r2SCAN+rVV10 gives one Kr atom in amorphous SiO2 (at one cell's bottleneck, in a ring of 7 Si and 7 O atoms, centred 2.11 Å from the nearest atom of the undisturbed glass, closest contact Kr to O 2.77 Å) (remark: a learned potential made the glass) a length of the hop over the barrier of 4.9 Å, a largest net move of an atom of the glass in the hop over the barrier of 0.7 Å, a barrier of that single hop from its shallower side (at coarser settings) of 1.05 eV and a barrier of that single hop from its deeper side (at coarser settings) of 1.34 eV.